β-Ga2O3, complex formed by Be incorporated on the Ga sublattice and Sn incorporated on the Ga sublattice (Be_Ga–Sn_Ga), charge +1, spin 1/2, on the Ga site with 4 O at a mean 1.84 Å and the Ga site with 6 O at a mean 2.00 Å, about Cs symmetry, nucleus: Ga with 6 O at 1.92 to 2.10 Å, 2.1 Å from the atom with the most spin, mean of 2 alike by r²SCAN on HSE06 geometries (remark: the isotropic part lacks core polarization; in a test radical the isotropic part was over 25% off the all-electron value) → ⁶⁹Ga isotropic hyperfine coupling -48.9 MHz, Ga-69 dipolar hyperfine constant A_dip (A∥ = A_iso + 2A_dip) -1.14 MHz
wurtzite GaN (P6_3mc, no. 186), complex formed by Fe incorporated on the Ga sublattice and In incorporated on the Ga sublattice (Fe_Ga–In_Ga), charge +1, spin 2, about Cs symmetry, nucleus: Ga with 4 N at 1.94 to 1.98 Å, 3.17 Å from the atom with the most spin, mean of 2 alike by PBEsol on HSE06 geometries (remark: the isotropic part lacks core polarization) → ⁶⁹Ga isotropic hyperfine coupling 13.3 MHz, Ga-69 dipolar hyperfine constant A_dip (A∥ = A_iso + 2A_dip) 1.38 MHz
zinc-blende GaAs, Pt incorporated on the Ga sublattice (Pt_Ga), charge 0, spin 3/2, about Td symmetry, nucleus: Ga with 4 As at 2.45 Å, 6.94 Å from the atom with the most spin, mean of 12 alike by r²SCAN on HSE06 geometries (remark: the ground state is unsure; the isotropic part lacks core polarization; in a test radical the isotropic part was over 25% off the all-electron value) → ⁶⁹Ga isotropic hyperfine coupling -2.34 MHz, Ga-69 dipolar hyperfine constant A_dip (A∥ = A_iso + 2A_dip) 0.07 MHz
zinc-blende GaP (F-43m, no. 216), complex formed by Si incorporated on the Ga sublattice and a P vacancy (Si_Ga–V_P), charge +1, spin 1/2, about Cs symmetry, nucleus: Ga with 4 P at 2.35 to 2.39 Å, 3.9 Å from the atom with the most spin by DD-PBE0 on HSE06 geometries (remark: this charge is never the stable one; the isotropic part lacks core polarization) → ⁶⁹Ga isotropic hyperfine coupling 67.6 MHz, Ga-69 dipolar hyperfine constant A_dip (A∥ = A_iso + 2A_dip) 6.14 MHz